When a film of Pnma CaZrO₃(100) on single-layer WS₂ is calculated with r2SCAN+rVV10 (remark: this method missed its lab check), the out-of-plane static εr of the film is 27.8.

We ran r2SCAN+rVV10 on a film of Pmc2₁ ScAlN₂(110) on P6₃/mmc Ru(10-11) (remark: this method missed its lab check) and found that its out-of-plane static εr of the film is 10.3.